Simulation summary

single S atom adsorbed on monolayer WS2
functional: r²SCAN+rVV10
closest S separation at the energetically most favourable adsorption site: 1.93 angstrom
adsorption height at the most stable site, measured from the clean surface's topmost atom: 1.88 angstrom
Bader charge at the most stable site: -0.15 e
adatom local spin magnetic moment, magnitude, by Hirshfeld analysis at the energetically most favorable site: 0.00 μB